LAK on r²SCAN geometries gives an In atom (bonded to 5 O at 2.07 to 2.15 Å) in amorphous In-Ga-O with In:Ga = 1:2 (quenched, defect-free, sample ID 5) (remark: such values missed their lab check, which had only other elements; a learned potential made the glass) a quadrupole coupling constant C_Q of ¹¹⁵In of 272 MHz.
DFT-r2SCAN gives an In atom (bonded to 6 O; 2.99 Å from the defect) at interstitial H (charge +1; as a hydroxyl; nearest metals Zn at 2.3 Å, In at 2.7 Å, Zn at 2.8 Å, In at 2.9 Å and Zn at 3.0 Å) in amorphous In-Zn oxide (In:Zn = 1:2) (remark: such values missed their lab check, which had only other elements; a learned potential made the glass; includes a lasting rearrangement of the glass) a quadrupole coupling constant C_Q of ¹¹⁵In of -288 MHz and an EFG asymmetry parameter η of 0.48.